Simulation summary

1. Sc2Ba2P2N (No. 139): SevenNet-l3i5 (machine-learned potential) elastic constant C44 1.82 GPa, Poisson's ratio ν_H in the Hill approximation 0.263, longitudinal acoustic velocity (polycrystalline average) 3.551 km/s, isotropic aggregate V_S 2.013 km/s, θ_D from elastic constants 223.0 K
2. AlYO3 (No. 185): GGA-PBEsol elastic constant C44 126.6 GPa, maximum phonon frequency at Γ (simulation cell) 836.8 cm^-1, Poisson's ratio ν_H in the Hill approximation 0.283, longitudinal acoustic velocity (polycrystalline average) 7.934 km/s, isotropic aggregate V_S 4.362 km/s, θ_D from elastic constants 639.8 K; vs expt.: AlYO3 (perovskite structure, Pnma): longitudinal speed of sound = 8.12 km/s (polycrystal), transverse speed of sound = 4.57 km/s (polycrystal)
3. Sr2SF2 (No. 139): GGA-PBEsol elastic constant C44 9.04 GPa, maximum phonon frequency at Γ (simulation cell) 332.8 cm^-1, Poisson's ratio ν_H in the Hill approximation 0.335, longitudinal acoustic velocity (polycrystalline average) 4.487 km/s, isotropic aggregate V_S 2.235 km/s, θ_D from elastic constants 280.0 K
4. Sc4Sr3O9 (No. 148): MACE-MPA-0 (machine-learned potential) elastic constant C44 48.12 GPa, Poisson's ratio ν_H in the Hill approximation 0.278, longitudinal acoustic velocity (polycrystalline average) 7.101 km/s, isotropic aggregate V_S 3.936 km/s, θ_D from elastic constants 540.6 K
5. Pd5ZnV2 (No. 139): SevenNet-l3i5 (machine-learned potential) elastic constant C44 78.18 GPa, Poisson's ratio ν_H in the Hill approximation 0.347, longitudinal acoustic velocity (polycrystalline average) 4.880 km/s, isotropic aggregate V_S 2.362 km/s, θ_D from elastic constants 322.4 K
6. ordered AlAs0.6P0.4 (No. 160): MACE-MPA-0 (machine-learned potential) elastic constant C44 33.74 GPa, Poisson's ratio ν_H in the Hill approximation 0.313, H_V (empirical estimate) 5.726 GPa, longitudinal acoustic velocity (polycrystalline average) 6.654 km/s, isotropic aggregate V_S 3.470 km/s, θ_D from elastic constants 411.1 K
7. Ga5InNP4As (No. 146): MACE-MPA-0+D3(BJ) (machine-learned potential) elastic constant C44 30.54 GPa, maximum phonon frequency at Γ (simulation cell) 420.1 cm^-1, excess enthalpy over a mechanical mixture of R3 In6NP4As and R3 Ga6NP4As 2.833 meV per atom, Poisson's ratio ν_H in the Hill approximation 0.292, H_V (empirical estimate) 5.641 GPa, longitudinal acoustic velocity (polycrystalline average) 5.176 km/s
8. SnCoCdSe4 (No. 82): GGA-PBEsol (remark: not the ground state) elastic constant C44 22.67 GPa, largest single-site spin moment (m_max) 2.092 μ_B, Poisson's ratio ν_H in the Hill approximation 0.278, longitudinal acoustic velocity (polycrystalline average) 3.063 km/s, isotropic aggregate V_S 1.700 km/s, θ_D from elastic constants 190.2 K
9. Y2SbTe (No. 166): PET-MAD-S 1.6 (machine-learned potential) elastic constant C44 42.08 GPa, Poisson's ratio ν_H in the Hill approximation 0.272, longitudinal acoustic velocity (polycrystalline average) 4.065 km/s, isotropic aggregate V_S 2.277 km/s, θ_D from elastic constants 243.8 K
10. ordered MoGe0.2Si0.8 (No. 123): PET-MAD-S 1.6 (machine-learned potential) elastic constant C44 121.8 GPa, Poisson's ratio ν_H in the Hill approximation 0.352, longitudinal acoustic velocity (polycrystalline average) 6.045 km/s, isotropic aggregate V_S 2.890 km/s, θ_D from elastic constants 401.4 K
11. Ni3RbCs2H9 (No. 166): MACE-MPA-0 (machine-learned potential) elastic constant C44 17.05 GPa, Poisson's ratio ν_H in the Hill approximation 0.259, longitudinal acoustic velocity (polycrystalline average) 3.573 km/s, isotropic aggregate V_S 2.039 km/s, θ_D from elastic constants 282.7 K
12. GaPtCa (No. 194): SevenNet-l3i5 (machine-learned potential) elastic constant C44 22.56 GPa, Poisson's ratio ν_H in the Hill approximation 0.383, longitudinal acoustic velocity (polycrystalline average) 3.217 km/s, isotropic aggregate V_S 1.399 km/s, θ_D from elastic constants 168.2 K
13. ZnHgYLa (No. 216): PBEsol+SOC elastic constant C44 29.14 GPa, Poisson's ratio ν_H in the Hill approximation 0.356, longitudinal acoustic velocity (polycrystalline average) 3.307 km/s, isotropic aggregate V_S 1.564 km/s, θ_D from elastic constants 178.8 K
14. SnGe4C (No. 156): PET-MAD-S 1.6 (machine-learned potential) elastic constant C44 34.54 GPa, Poisson's ratio ν_H in the Hill approximation 0.289, H_V (empirical estimate) 5.091 GPa, longitudinal acoustic velocity (polycrystalline average) 4.529 km/s, isotropic aggregate V_S 2.465 km/s, θ_D from elastic constants 296.7 K
15. AlIn5Sb4As2 (No. 156): PET-MAD-S 1.6 (machine-learned potential) elastic constant C44 18.54 GPa, Poisson's ratio ν_H in the Hill approximation 0.298, H_V (empirical estimate) 3.379 GPa, longitudinal acoustic velocity (polycrystalline average) 3.798 km/s, isotropic aggregate V_S 2.035 km/s, θ_D from elastic constants 213.8 K
16. ScYCSe (No. 187): PET-OMAD-S (machine-learned potential) elastic constant C44 83.39 GPa, Poisson's ratio ν_H in the Hill approximation 0.210, longitudinal acoustic velocity (polycrystalline average) 6.264 km/s, isotropic aggregate V_S 3.796 km/s, θ_D from elastic constants 479.0 K
17. LiNa2P (No. 194): PET-MAD-S 1.6+D3(BJ) (machine-learned potential) elastic constant C44 20.37 GPa, Poisson's ratio ν_H in the Hill approximation 0.188, longitudinal acoustic velocity (polycrystalline average) 6.062 km/s, isotropic aggregate V_S 3.760 km/s, θ_D from elastic constants 460.0 K
18. Zn3Hg2S3Se2 (No. 160): GGA-PBEsol elastic constant C44 19.64 GPa, Poisson's ratio ν_H in the Hill approximation 0.341, longitudinal acoustic velocity (polycrystalline average) 3.878 km/s, isotropic aggregate V_S 1.905 km/s, θ_D from elastic constants 224.7 K
19. InCa2KI6 (No. 146): PET-MAD-S 1.6 (machine-learned potential) elastic constant C44 8.28 GPa, Poisson's ratio ν_H in the Hill approximation 0.339, longitudinal acoustic velocity (polycrystalline average) 2.526 km/s, isotropic aggregate V_S 1.245 km/s, θ_D from elastic constants 118.2 K
20. BiCaNa (No. 216): DFT-LDA elastic constant C44 14.38 GPa, Poisson's ratio ν_H in the Hill approximation 0.280, longitudinal acoustic velocity (polycrystalline average) 3.261 km/s, isotropic aggregate V_S 1.802 km/s, θ_D from elastic constants 187.2 K
21. Al2CaAs2 (No. 166): GGA-PBEsol elastic constant C44 37.65 GPa, Poisson's ratio ν_H in the Hill approximation 0.234, longitudinal acoustic velocity (polycrystalline average) 5.701 km/s, isotropic aggregate V_S 3.359 km/s, θ_D from elastic constants 390.2 K
22. ScZrRuAu (P4mm): MACE-MPA-0 (machine-learned potential) elastic constant C44 41.81 GPa, Poisson's ratio ν_H in the Hill approximation 0.352, longitudinal acoustic velocity (polycrystalline average) 4.207 km/s, isotropic aggregate V_S 2.011 km/s, θ_D from elastic constants 254.3 K
23. NiAgIn4 (P4/mmm): PET-OMat-S (machine-learned potential) elastic constant C44 27.38 GPa, Poisson's ratio ν_H in the Hill approximation 0.292, longitudinal acoustic velocity (polycrystalline average) 3.361 km/s, isotropic aggregate V_S 1.820 km/s, θ_D from elastic constants 214.2 K
24. HfAsP (No. 129): PET-MAD-S 1.6 (machine-learned potential) elastic constant C44 59.30 GPa, Poisson's ratio ν_H in the Hill approximation 0.235, longitudinal acoustic velocity (polycrystalline average) 4.708 km/s, isotropic aggregate V_S 2.772 km/s, θ_D from elastic constants 352.9 K